Mg₂CuGa [Cmcm, No. 63] by r²SCAN => average QTAIM charge of Mg 1.52 e, average QTAIM charge of Cu -1.01 e, average QTAIM charge of Ga -2.04 e
YSc₂MgRh₄ [R-3m, No. 166] by r²SCAN => average QTAIM charge of Y 1.58 e, average QTAIM charge of Sc 1.57 e, average QTAIM charge of Mg 1.57 e, average QTAIM charge of Rh -1.57 e
Na₆SrI₈ [Fm-3m, No. 225] by r2SCAN+rVV10 => average QTAIM charge of Na 0.87 e, average QTAIM charge of Sr 1.53 e, average QTAIM charge of I -0.84 e
Ta₆MnGa₂ [P-62m, No. 189] by r²SCAN => average QTAIM charge of Ta 0.58 e, average QTAIM charge of Mn -1.24 e, average QTAIM charge of Ga -1.11 e